Calculated properties

The Hf<sub>Al</sub>-v<sub>N</sub> complex in AlN (aluminum nitride) (charge +1, spin 1/2, about Cs symmetry, nucleus: N with 4 Al at 1.88 to 1.91 Å, 3.57 Å from the atom with the most spin, mean of 2 alike) was studied in PBEsol on HSE06 geometries, where its a<sub>iso</sub>(¹⁴N) equals 5.42 MHz, its nitrogen-14 anisotropic hyperfine parameter (A∥ − a)/2 equals 0.67 MHz, its quadrupolar coupling constant C<sub>Q</sub> for nitrogen-14 equals 0.46 MHz and its Voronoi spin population of the atom equals 0.015 electrons.